Computed values

Task: estimate the AM05 result for LaAuZn (Pnma) (same cell size and shape as CaAuZn).
Answer: calculated E_gap 0.00 eV

Q: What does DFT (r2SCAN) give for chalcopyrite CdGeP2 (biaxially strained by +0.8% in the (110) plane)?
A: The optical transition energy (median) is 4.014 eV, the strain energy E_s is 1.215 meV atom⁻¹ and the mean in-plane stress (negative in compression) is 1.143 GPa.

Q: What does PET-MAD-S 1.6+D3(BJ) (machine-learned potential) give for CFN (Pmmn) (remark: doubtful: it relaxed to a cell whose proportions differ from the given one's by over 8%)?
A: The average volume per atom is 17.4 Å³/atom.

Task: estimate the DFT (PBEsol) result for ScInAl2N4 (C2/m).
Answer: electron effective mass 0.57 mₑ

Q: What does DFT (PBEsol) give for AuHgF5 (C2/m)?
A: The density of states within about 0.2 eV of the Fermi energy is 0.453 states/eV per atom.

Q: What does DFT (PBEsol) give for La6GdSe8 (Fm-3m) (-3.6% (001) biaxial strain, out-of-plane dimension fixed)?
A: The density of states within about 0.4 eV of the Fermi energy is 0.746 states/eV per atom, the spin polarization near E_F is -37.68 %, the largest on-site spin moment is 6.898 μB, the strain energy E_s is 46.97 meV atom⁻¹ and the mean in-plane stress (negative in compression) is -8.107 GPa.

Q: What does DFT (r2SCAN) give for Fe5Sn (P4/mmm)?
A: The net spin moment is 2.22 μ_B/atom.

Q: What does hybrid DFT (HSE06) give for NaCl-type GaN (biaxially strained by +0.75% in the (110) plane)?
A: The calculated E_gap is 1.78 eV.
Experimentally, unstrained GaN (phase not stated) has a band gap of 3.4 eV (direct, approximate).